When HfWSe2Te2 (P2/m, #10) is calculated with PBEsol (remark: doubtful: it relaxed to a cell whose proportions differ from the given one's by over 8%), the formation energy is -0.5 eV/atom. When HfSnSSe3 (P3m1, #156) is calculated with PBE+D3(BJ), the formation energy is -0.9 eV/atom. We ran MACE-MPA-0 (machine-learned potential) on Ru2PtNiGe4 (Pm, #6) and found that its formation energy is -0.3 eV/atom. We ran PBE on HfZrTi2O8 (C222) and found that its formation energy is -3.3 eV/atom. When BaPbRu2O6 (Imm2, #44) is calculated with WC (remark: doubtful: it includes the strain energy of another functional's geometry), the formation energy is -1.4 eV/atom. We ran LDA on WSnSe4 (P-6m2, #187) and found that its formation energy is -0.2 eV/atom. We ran PBEsol on Ca3AlN3 (P4/mmm, #123) and found that its formation energy is -0.9 eV/atom. When NbMo3N4 (P-3m1, #164) is calculated with PBEsol, the formation energy is -0.8 eV/atom.